First-principles data

MS2 predicts that an atomically thin sheet of Ga₈Te₃SeS₄ (remark: doubtful: it includes the strain energy of another functional's geometry) has a mixing enthalpy ΔH_mix with respect to Ga₂SeS and Ga₂TeS in the same 2D structure of 1.026 meV atom⁻¹.

MS2 predicts that an atomically thin sheet of Ga₈TeSe₃S₄ (remark: doubtful: it includes the strain energy of another functional's geometry) has a mixing enthalpy ΔH_mix with respect to Ga₂SeS and Ga₂TeS in the same 2D structure of 0.351 meV atom⁻¹.

PET-OMAD-S (machine-learned potential) predicts that an atomically thin sheet of Ga₆TeSe₂S₃ (remark: doubtful: the cell and its end members may not have kept one structure) has a mixing enthalpy ΔH_mix with respect to Ga₂SeS and Ga₂TeS in the same 2D structure of -2.759 meV atom⁻¹.